At the r2SCAN+rVV10 with HSE06 band edges level, O on Se's site in rock-salt PbSe in Fm-3m (in the growth that favours it most, with chemical potentials relative to the elements of -2.54 eV for O and -1.33 eV for Se) (remark: not checked against measurements) shows a formation energy with Fermi level at valence band top (charge 0) of 0.98 eV and a formation energy with Fermi level in mid gap of 0.98 eV. According to r2SCAN+rVV10 with HSE06 band edges, As_{i} in orthorhombic Sb2S3 (dopant-favourable growth limit, μ_As − μ_As(elemental) = 0 eV) (remark: a lower state may be missing; an unsure finite-size correction; not checked against measurements) has a formation energy with Fermi level at valence band top (charge +5) of -1.70 eV. At the r2SCAN with HSE06 band edges level, Ag_{i} in rhombohedral LaAlO3 in #167 (dopant-favourable growth limit, μ_Ag − μ_Ag(elemental) = 0 eV) (remark: a lower state may be missing; not checked against measurements) shows a formation energy with Fermi level at valence band top (charge +3) of 2.46 eV, a formation energy with Fermi level at valence band top (charge +2) of 3.64 eV, a formation energy with Fermi level at valence band top (charge +1) of 5.45 eV, a formation energy with Fermi level at valence band top (charge 0) of 10.56 eV and a formation energy with Fermi level in mid gap of 8.11 eV. According to r2SCAN with HSE06 band edges, Ni on Ta's site in ferroelectric LiTaO3 in R3c (in the growth that favours it most, with chemical potentials relative to the elements of -1.31 eV for Ni and -8.51 eV for Ta) (remark: not checked against measurements) has a formation energy with Fermi level at valence band top (charge +3) of 0.30 eV, a formation energy with Fermi level at valence band top (charge +2) of 1.21 eV, a formation energy with Fermi level at valence band top (charge +1) of 2.38 eV, a formation energy with Fermi level at valence band top (charge 0) of 3.82 eV, a formation energy with Fermi level at valence band top (charge -1) of 5.05 eV and a formation energy with Fermi level at valence band top (charge -2) of 7.29 eV. According to r2SCAN+rVV10 with HSE06 band edges, Rh_{Ga} in tetragonal ordered Ga0.5Al0.5Sb in #115 (ordered alloy, at the chemical-potential limit that minimizes the defect formation energy, μ_Rh = -1.83 eV and μ_Ga = -0.41 eV referenced to the elements) (remark: the defect may not keep this charge in a larger cell; not checked against measurements) has a formation energy with Fermi level at valence band top (charge +2) of 3.16 eV. At the r2SCAN with HSE06 band edges level, Li_{Si} in zircon-type ZrSiO4 (optimal growth conditions for doping, Li at -3 eV and Si at -7.11 eV on a chemical-potential scale where the pure elements are 0) (remark: not checked against measurements) shows a formation energy with Fermi level at valence band top (charge +2) of 2.27 eV, a formation energy with Fermi level at valence band top (charge +1) of 3.54 eV, a formation energy with Fermi level at valence band top (charge 0) of 5.35 eV and a formation energy with Fermi level at valence band top (charge -1) of 8.03 eV. According to r2SCAN+rVV10 with HSE06 band edges, Si_{i} in triclinic ordered GeSe0.25S0.75 in #2 (ordered phase of the alloy, optimal growth conditions for incorporation, Si chemical potential -1.06 eV relative to its elemental reference) (remark: a lower state may be missing; not checked against measurements) has a formation energy with Fermi level at valence band top (charge -2) of 4.73 eV and a formation energy with Fermi level in mid gap of 3.11 eV. At the r2SCAN+rVV10 with HSE06 band edges level, Rh_{Mo} in 2H-MoTe2 (optimal growth conditions for doping, Rh at -0.72 eV and Mo at -0.2 eV on a chemical-potential scale where the pure elements are 0) (remark: not checked against measurements) shows a formation energy with Fermi level at valence band top (charge +1) of 1.25 eV, a formation energy with Fermi level at valence band top (charge 0) of 1.76 eV, a formation energy with Fermi level at valence band top (charge -1) of 2.69 eV, a formation energy with Fermi level at valence band top (charge -2) of 3.97 eV, a formation energy with Fermi level at valence band top (charge -3) of 5.58 eV and a formation energy with Fermi level in mid gap of 1.76 eV. At the hybrid DFT (HSE06) level, Sr_{Zn} in zincblende ZnS (chemical potentials referenced to the elemental phases) (remark: not converged with the cell's size; not checked against measurements) shows a formation energy with Fermi level at valence band top (charge +1) of -0.72 eV. According to r2SCAN with HSE06 band edges, Ru_{Mg} in orthorhombic ordered Mg0.5Zn0.5O in #26 (ordered alloy, at the chemical-potential limit that minimizes the defect formation energy, μ_Ru = 0 eV and μ_Mg = -4.15 eV referenced to the elements) (remark: the host itself is unstable; the chemical potentials are unsure; the defect may not keep this charge in a larger cell; an unsure finite-size correction; not checked against measurements) has a formation energy with Fermi level at valence band top (charge +4) of -1.93 eV. At the r2SCAN with HSE06 band edges level, Ni_{i} in trigonal YOF (dopant-favourable growth limit, μ_Ni − μ_Ni(elemental) = 0 eV) (remark: a lower state may be missing; not checked against measurements) shows a formation energy with Fermi level at valence band top (charge +2) of -2.64 eV, a formation energy with Fermi level at valence band top (charge +1) of 0.12 eV, a formation energy with Fermi level at valence band top (charge 0) of 4.60 eV, a formation energy with Fermi level at valence band top (charge -1) of 10.44 eV, a formation energy with Fermi level at valence band top (charge -2) of 16.04 eV and a formation energy with Fermi level in mid gap of 3.44 eV. At the r2SCAN+rVV10 with HSE06 band edges level, Mo_{Cd} in cubic ordered Mg0.75Cd0.25Te in #215 (ordered alloy, at the chemical-potential limit that minimizes the defect formation energy, μ_Mo = -0.03 eV and μ_Cd = -0.54 eV referenced to the elements) (remark: not checked against measurements) shows a formation energy with Fermi level at valence band top (charge +2) of 0.80 eV, a formation energy with Fermi level at valence band top (charge +1) of 1.47 eV, a formation energy with Fermi level at valence band top (charge 0) of 3.41 eV, a formation energy with Fermi level at valence band top (charge -1) of 4.95 eV and a formation energy with Fermi level in mid gap of 2.85 eV. According to r2SCAN+rVV10 with HSE06 band edges + a hydrogenic model with r2SCAN's band mass, K_{i} in tetragonal ordered AlSb0.5As0.5 in #115 (ordered phase of the alloy, optimal growth conditions for incorporation, K chemical potential -0.99 eV relative to its elemental reference) (remark: a lower state may be missing; not checked against measurements) has a formation energy with Fermi level at valence band top (charge 0) of 3.12 eV. At the r2SCAN+rVV10 with HSE06 band edges level, Mo on Bi's site in rhombohedral Bi2Te3 in R-3m (in the growth that favours it most, with chemical potentials relative to the elements of -0.2 eV for Mo and -0.14 eV for Bi) (remark: the defect may not keep this charge in a larger cell; not checked against measurements) shows a formation energy with Fermi level at valence band top (charge +1) of 1.16 eV. At the r2SCAN with HSE06 band edges + a polaron self-interaction correction level, Na_{Zn} in cubic ordered Mg0.25Zn0.75Se in #215 (ordered alloy, at the chemical-potential limit that minimizes the defect formation energy, μ_Na = -1.96 eV and μ_Zn = -1.66 eV referenced to the elements) (remark: not checked against measurements) shows a formation energy with Fermi level at valence band top (charge 0) of 1.36 eV. At the r2SCAN+rVV10 with HSE06 band edges level, Ta_{Mg} in tetragonal ordered Mg0.5Zn0.5Se in #115 (ordered alloy, at the chemical-potential limit that minimizes the defect formation energy, μ_Ta = -0.11 eV and μ_Mg = -1.5 eV referenced to the elements) (remark: not checked against measurements) shows a formation energy with Fermi level at valence band top (charge +2) of -0.78 eV, a formation energy with Fermi level at valence band top (charge +1) of 0.52 eV, a formation energy with Fermi level at valence band top (charge 0) of 3.30 eV, a formation energy with Fermi level at valence band top (charge -1) of 6.22 eV and a formation energy with Fermi level in mid gap of 1.99 eV. At the r2SCAN+rVV10 with HSE06 band edges level, K_{i} in rhombohedral Sb2Te3 in #166 (dopant-favourable growth limit, μ_K − μ_K(elemental) = -2 eV) (remark: an unsure finite-size correction; a lower state may be missing; not converged with the cell's size; not checked against measurements) shows a formation energy with Fermi level at valence band top (charge +1) of 1.32 eV and a formation energy with Fermi level in mid gap of 1.53 eV. At the r2SCAN with HSE06 band edges level, interstitial Fe in wurtzite InN in P63mc (with chemical potentials relative to the elements of -0.11 eV for Fe) (remark: an unsure finite-size correction; a lower state may be missing; not checked against measurements) shows a formation energy with Fermi level at valence band top (charge +3) of -0.12 eV, a formation energy with Fermi level at valence band top (charge +2) of -0.01 eV and a formation energy with Fermi level in mid gap of 0.67 eV. According to r2SCAN with HSE06 band edges, F_{i} in cubic ordered Ga0.25Al0.75P in #215 (ordered phase of the alloy, optimal growth conditions for incorporation, F chemical potential -4.67 eV relative to its elemental reference) (remark: a lower state may be missing; not checked against measurements) has a formation energy with Fermi level at valence band top (charge +1) of 2.32 eV, a formation energy with Fermi level at valence band top (charge -1) of 3.26 eV and a formation energy with Fermi level in mid gap of 2.10 eV. According to hybrid DFT (HSE06), Se_{F} in sellaite (MgF2) (chemical potentials referenced to the elemental phases) (remark: not checked against measurements) has a formation energy with Fermi level at valence band top (charge 0) of 8.19 eV and a formation energy with Fermi level at valence band top (charge -1) of 14.03 eV. At the r2SCAN+rVV10 with HSE06 band edges level, P_{i} in galena (PbS) (dopant-favourable growth limit, μ_P − μ_P(elemental) = 0 eV) (remark: a lower state may be missing; not checked against measurements) shows a formation energy with Fermi level at valence band top (charge +3) of 1.42 eV, a formation energy with Fermi level at valence band top (charge +1) of 2.75 eV, a formation energy with Fermi level at valence band top (charge 0) of 2.66 eV, a formation energy with Fermi level at valence band top (charge -1) of 2.96 eV and a formation energy with Fermi level in mid gap of 2.56 eV. According to r2SCAN+rVV10 with HSE06 band edges, Sr on As's site in As2Se3 in C2/m (on the 4i site with 3 Se neighbours at a mean 2.47 Å, in the growth that favours it most, with chemical potentials relative to the elements of -4.83 eV for Sr and -0.31 eV for As) (remark: not checked against measurements) has a formation energy with Fermi level at valence band top (charge +1) of 1.26 eV, a formation energy with Fermi level at valence band top (charge -1) of 1.13 eV and a formation energy with Fermi level in mid gap of 0.60 eV. According to r2SCAN+rVV10 with HSE06 band edges, Pd_{Cd} in wurtzite CdS (optimal growth conditions for doping, Pd at -0.16 eV and Cd at -0.79 eV on a chemical-potential scale where the pure elements are 0) (remark: not checked against measurements) has a formation energy with Fermi level at valence band top (charge +1) of 1.26 eV, a formation energy with Fermi level at valence band top (charge 0) of 1.95 eV, a formation energy with Fermi level at valence band top (charge -1) of 3.56 eV, a formation energy with Fermi level at valence band top (charge -2) of 6.05 eV and a formation energy with Fermi level in mid gap of 1.95 eV. According to hybrid DFT (HSE06), Fe_{Ti} in rhombohedral BaTiO3 (chemical potentials referenced to the elemental phases) (remark: not converged with the cell's size; a hybrid suits this metal reservoir poorly; not checked against measurements) has a formation energy with Fermi level at valence band top (charge +3) of 4.47 eV.